Simulation summary

Compound	System	Functional	Remark	lg of the uptake rate on W(110) relative to that on hydroxylated SiC, at 150 °C	lg of the uptake rate on W(110) relative to that on hydroxylated SiC, at 250 °C	lg of the uptake rate on W(110) relative to that on hydroxylated SiC, at 350 °C
bare W(110) versus 4H-SiC(0001), with one OH on each top Si atom	initial uptake of tetrakis(dimethylamido)hafnium after the inhibitor aniline (100 Pa; a layer with a one-molecule gap in each cell wherever it stays), precursor gas at 10 Pa	transition-state theory on optB88-vdW//r²SCAN+rVV10 (no better than guessing on published processes)	r2SCAN+rVV10 missed its lab check on sticking probabilities; first steps on ideal surfaces, not a film's selectivity; this approach missed its lab check on selectivity; uptake on W(110) may be too high; uptake on hydroxylated SiC may be too high	0.0	0.0	1.0